Simulation summary

formula  symmetry  functional  result
(C6H10N2)(ClO4)2  P-1  r2SCAN+rVV10 shifted to the HSE06 gap  static refractive index n(0) 1.68; high-frequency dielectric constant 2.83; refractive index at 589 nm 1.71; long-wavelength Δn 0.173; birefringence at a wavelength of 589 nm 0.192; Abbe number (νd) 39
Ca2Pt7CuP3  I-4m2  r2SCAN  reflectance at a wavelength of 450 nm 48 %; reflectance at a wavelength of 550 nm 55 %; reflectance at a wavelength of 633 nm 60 %; reflectance at a wavelength of 650 nm 60 %
IrAsO4  I41md  r2SCAN  unscreened Drude plasma frequency ħω_p 1.54 eV; minimum unscreened plasma energy over polarizations 1.18 eV; lowest plasmon energy ħω_pl 17.32 eV; interband absorption edge 0.78 eV; opaque-surface solar absorptance α_sol 76 %; visible light transmission (VLT) through a 10 nm film 66 %
CoRuF6  R-3  r2SCAN+U  calculated band gap 0.66 eV
CrRh3Se4  P-43m  r2SCAN  E_f -0.33 eV per atom
Fe6GaB2  Immm  r2SCAN  E_f -0.13 eV per atom
Mn2AtBr3  P-3m1  r2SCAN+U+rVV10  unsigned on-site spin magnetic moment (Mn, w/ SOC) 4.56 Bohr magnetons
CsAg2CeCl6  R-3  r2SCAN+U  Cs 5p orbital occupancy per atom 6.0; mean energy of the filled cesium 5p states measured from the valence band edge -7.93 eV; Ag 4d orbital occupancy per atom 9.9; mean energy of the filled silver 4d states measured from the valence band edge -2.28 eV; Ce 5d orbital occupancy per atom 1.5; Ce 4f orbital occupancy per atom 1.2